Simulation summary

DFT-HSE06 gives rhombohedral NaBiHf$_{2}$O$_{6}$ in R3, rhombohedral (+3% uniaxial strain along [11-20], other dimensions held) a calculated E$_{g}$^dir of 4.603 eV. DFT (LDA) predicts that orthorhombic PNO in I2$_{1}$2$_{1}$2$_{1}$, orthorhombic (-3% biaxial strain in the (010) plane) has a calculated E$_{g}$^dir of 5.439 eV. DFT-PBEsol predicts that tetragonal RuPt in I4$_{1}$/amd, tetragonal has a formation energy per atom of 0.01 eV/atom. BEEF-vdW gives tetragonal Ru$_{2}$InSn in P4/mmm, tetragonal (remark: doubtful) a mean Fermi speed of 4.832 10⁵ m/s. r²SCAN+rVV10 predicts that monoclinic SnWS$_{2}$Se$_{2}$ in Cm, monoclinic has a formation energy per atom of -0.33 eV/atom. DFT-PBEsol gives β-WP$_{2}$ (+2% biaxial strain in the (001) plane, other dimensions held) a lowest zone-center optical phonon frequency (negative if imaginary) of 153.7 cm^-1. Tersoff (force field) predicts that wurtzite SiGe in P6$_{3}$mc, hexagonal (-1.2% biaxial strain in the (0001) plane) has a strain energy of 3.928 meV atom⁻¹ and an avg. in-plane stress (+ = tension) of -2.508 GPa. DFT-r2SCAN predicts that YNbO4 in P21/c has a formation energy per atom of -3.36 eV/atom. DFT-PBEsol predicts that orthorhombic ScInCdAl in Pmmm, orthorhombic has a volume of 19.7 Å³/atom. DFT-PBEsol predicts that monoclinic Mg$_{3}$Hg$_{3}$Se$_{2}$S$_{4}$ in Cm, monoclinic (on the lattice of Cd3Hg3Se2S4) has a lowest zone-center optical phonon frequency (negative if imaginary) of 28.08 cm^-1. PET-MAD-S 1.6 (machine-learned potential) predicts that tetragonal AgZn$_{2}$InS$_{4}$ in I$\bar{4}$2m, tetragonal has a shear modulus (VRH average) of 21.36 GPa, a VRH-averaged elastic modulus E of 57.77 GPa, an elastic stiffness coefficient c$_{11}$ of 80.17 GPa, an elastic stiffness coefficient c$_{12}$ of 55.81 GPa, an elastic stiffness coefficient c$_{13}$ of 57.34 GPa and an elastic stiffness coefficient c$_{33}$ of 85.79 GPa. HSE12+SOC predicts that SrLiZn2Ga in Imm2 has a calculated VBM–CBM gap of 0.00 eV. DFT-HSE06 predicts that Ir2Si in P-62m (remark: without LO-TO splitting) has a highest-frequency Γ mode without LO–TO splitting of 454 cm^-1. PET-OMat-S (machine-learned potential) predicts that tetragonal SrCa$_{3}$S$_{4}$ in P4/mmm, tetragonal has an elastic stiffness coefficient c$_{44}$ of 31.06 GPa, a Voigt-Reuss-Hill Poisson ratio ν$_{VRH}$ of 0.225, a longitudinal sound velocity v$_{l}$ (polycrystalline) of 6.049 km s⁻¹, a transverse sound velocity v$_{t}$ of the polycrystalline aggregate of 3.603 km s⁻¹ and a Debye temperature derived from elastic moduli of 408.4 K. AM05 gives tetragonal Mg$_{2}$CuAlSe$_{4}$ in I$\bar{4}$2m, tetragonal (+3% biaxial strain in the (100) plane) a calculated VBM–CBM gap of 1.34 eV. vdW-DF3-opt2 gives orthorhombic H$_{5}$NBr$_{2}$ in Imm2, orthorhombic (at 6 GPa) (remark: without LO-TO splitting) a highest-frequency Γ mode without LO–TO splitting of 3175 cm^-1. DFT-PBEsol predicts that SnSi5Ge4 in Imm2 has a longitudinal sound velocity v$_{l}$ (polycrystalline) of 5.961 km s⁻¹, a transverse sound velocity v$_{t}$ of the polycrystalline aggregate of 3.570 km s⁻¹ and a Debye temperature derived from elastic moduli of 417.7 K. DFT-HSE06 gives rhombohedral PdPtF$_{6}$ in R$\bar{3}$, rhombohedral (remark: doubtful: it relaxed to a cell whose proportions differ from the given one's by over 8%) a lowest zone-center optical phonon frequency (negative if imaginary) of -1646 cm^-1. DFT-HSE06 gives Ga7Al in Fm-3m a D(E) averaged from about 0.2 eV below to about 0.2 eV above E$_{F}$ of 0.422 states/eV per atom. DFT-r2SCAN predicts that rhombohedral CdZn$_{4}$S$_{2}$Te$_{3}$ in R3m, rhombohedral (-0.8% biaxial strain in the (10-10) plane) has a calculated E$_{g}$^dir of 0.875 eV. DFT-r2SCAN predicts that tetragonal Ga$_{6}$P$_{2}$As$_{3}$Sb in P$\bar{4}$m2, tetragonal (remark: without LO-TO splitting) has a highest-frequency Γ mode without LO–TO splitting of 360 cm^-1. DFT-PBEsol predicts that trigonal Sn$_{7}$Ge$_{4}$Si in P3m1, trigonal has a lowest zone-center optical phonon frequency (negative if imaginary) of 25.86 cm^-1. mTASK gives orthorhombic SbNS$_{2}$Cl$_{6}$ in Immm, orthorhombic (at 1.5 GPa) a calculated E$_{g}$^dir of 2.796 eV. HISS gives rhombohedral Mg$_{4}$ZnSe$_{5}$ in R3m, rhombohedral (at 6 GPa) a volume of 23.2 Å³/atom. DFT-PBEsol gives trigonal NbGaF$_{6}$ in P312, trigonal (-0.8% biaxial strain in the (0001) plane) (remark: without LO-TO splitting) a highest-frequency Γ mode without LO–TO splitting of 650 cm^-1. DFT-PBEsol gives triclinic Al$_{6}$AsP$_{3}$Sb$_{2}$ in P1, triclinic (remark: without LO-TO splitting) a highest-frequency Γ mode without LO–TO splitting of 421 cm^-1. r²SCANh predicts that rhombohedral KRhS$_{2}$ in R$\bar{3}$m, rhombohedral has a calculated VBM–CBM gap of 2.03 eV. PET-OMat-S (machine-learned potential) predicts that orthorhombic ScHf$_{4}$Ti in Amm2, orthorhombic (+2.4% biaxial strain in the (100) plane) (remark: without LO-TO splitting) has a highest-frequency Γ mode without LO–TO splitting of 197 cm^-1. DFT-PBEsol gives orthorhombic ScGaAl$_{2}$N$_{4}$ in Cmmm, orthorhombic a total (electronic + ionic) dielectric constant of 34.2. SevenNet-l3i5 (machine-learned potential) gives CaIrFeGe2 in F222 a volume of 17.6 Å³/atom. DFT-HSE06 predicts that AlB2As3 in I-4m2 (at 2.5 GPa) has a calculated VBM–CBM gap of 1.32 eV. DFT-PBEsol predicts that monoclinic LaNbSe$_{4}$ in P2/c, monoclinic (remark: doubtful) has an orientationally averaged effective hole mass (harmonic average) of 0.356 m_e.